Computed values

[HSE06-D3(BJ)//r²SCAN+rVV10] a-SiO2 with 1.4 free OH/nm², ligand transfer O* + CH3COCl → O-CO(CH3)* + Cl*, which hands Cl to a top Si atom (originally bonded to 4 O), 1.45 nm^2 surface supercell (remark: not checked against measurements; a higher saddle may lie on the way; a lower path may exist; one patch of a glass that a learned potential made; the barrier may be largely the molecule's release from another site; the site is in a strained three-membered ring; the surface is metastable, as it has a lower form): activation energy Ea, referenced to the adsorbed state = 1.85 eV, transition-state energy vs. reactants at infinite separation = 0.91 eV, reverse barrier = 2.54 eV